Simulation summary

Within r2SCAN, the (111) ZrCuSb$_{2}$ surface in Pmmn is found to have a surface energy of 0.8 J/m².
Within r2SCAN, Mn$_{4}$ScN$_{5}$ in P3m1 is found to have a density of 5.00 g/cm³, an energy above competing phases of 170 meV/atom, a cohesive energy of 4.82 eV/atom and a states at Fermi level of 0.32 per eV per atom.